First-principles data

| Formula | Case | Method | Maximum slab-atom displacement d_max as the SiH clears the surface [angstrom] |
|---|---|---|---|
| 2×1-reconstructed Si0.5Ge0.5(100) with one H on each dimer atom, modified by adding O at 0.8 per nm² | recoil ejection of SiH from the surface, kick along the outward normal to the group SiH as a whole, which has 1 Si-Si, 1 Si-Ge and 1 Si-O bonds to the surface and whose Si lies 1.38 Å below the highest atom, 1.22 nm² cell at 0 K, one trajectory after a recoil of 11.85 eV | r2SCAN molecular dynamics | 0.98 |